DD-RSH-CAM gives scandium at the zinc position in sphalerite zinc selenide a nearest-neighbour Sc–Se distance, charge state +1 of 2.54 Å, a displacement of Sc from the lattice site in charge state +1 of 0.07 Å, a nearest-neighbour Sc–Se distance, charge state 0 of 2.59 Å and a displacement of Sc from the lattice site in charge state 0 of 0.01 Å.